{"formula": "GB diffusion of F in fcc Rh, Σ9 (221)[1-10] symmetric tilt boundary", "xc": "RPBE", "remark": "the same calculation in r2SCAN missed its lab check", "segregation energy from its most stable site in bulk Rh (negative if bound) [eV]": -1.14}